Computed values

## Si dangling bond (backed by two Si and one O) with added O near the interface of HfSiO4 on Si(001), 0.6 Å into the Si from interface 2, the lower (001) face of Si against HfSiO4
r²SCAN results
remark: one site in one model; shallow levels aren't counted; a lower structure may be missing; the passivant also bonds to other atoms; includes a wider rearrangement of the stack
thermodynamically stable charge state across the entire band gap of Si: -1 e

## O dangling bond (backed by one Si) with F in place of the O near the interface of SiO2 on Si(001) (model 2), 3.8 Å into the amorphous SiO2 from interface 2
HSE06 results
remark: one site in one model; shallow levels aren't counted
thermodynamically stable charge state across the entire band gap of Si: 0.00 e